ZnIn₈Bi₂ [Immm, No. 71]; r²SCAN; CIELAB lightness L* 93; CIELAB a* (+ red, − green) 0.00; CIELAB b* 1; C* (CIELAB color) 1
LaInSnGe [Pmmm, No. 47]; r²SCAN; CIELAB lightness L* 86; CIELAB a* (+ red, − green) 2; CIELAB b* 4; C* (CIELAB color) 4
NbMnRuSi [F-43m]; r²SCAN; CIELAB lightness L* 81; CIELAB a* (+ red, − green) -1; CIELAB b* 1; C* (CIELAB color) 2
Ag₃ThI₂Br₆ [C2/m, No. 12]; r2SCAN+rVV10; CIELAB lightness L* 41; CIELAB a* (+ red, − green) 1; CIELAB b* -6; C* (CIELAB color) 6
Ti₃Ni₃Rh [P6₃/m, No. 176]; r²SCAN; CIELAB lightness L* 80; CIELAB a* (+ red, − green) -1; CIELAB b* -1; C* (CIELAB color) 2
AuSnSe2 [R-3m]; r²SCAN; CIELAB lightness L* 75; CIELAB a* (+ red, − green) -3; CIELAB b* -13; C* (CIELAB color) 13
BaNiIrCu [R3m]; r²SCAN; CIELAB lightness L* 77; CIELAB a* (+ red, − green) 0.00; CIELAB b* -2; C* (CIELAB color) 2
Pd₆CuSb [C2/m, No. 12]; r²SCAN; CIELAB lightness L* 83; CIELAB a* (+ red, − green) 1; CIELAB b* 4; C* (CIELAB color) 4
NbCo₄Ga₃ [R3̄m, No. 166]; r²SCAN; CIELAB lightness L* 77; CIELAB a* (+ red, − green) 1; CIELAB b* -4; C* (CIELAB color) 4
YMg₃Pd₂ [Immm, No. 71]; r²SCAN; CIELAB lightness L* 86; CIELAB a* (+ red, − green) -4; CIELAB b* 8; C* (CIELAB color) 9
Ti₂PtCu [I4/mmm, No. 139]; r²SCAN; CIELAB lightness L* 77; CIELAB a* (+ red, − green) 4; CIELAB b* 4; C* (CIELAB color) 6
V₄Ga₂CN [P3̄m1, No. 164]; r²SCAN; CIELAB lightness L* 77; CIELAB a* (+ red, − green) -2; CIELAB b* 2; C* (CIELAB color) 3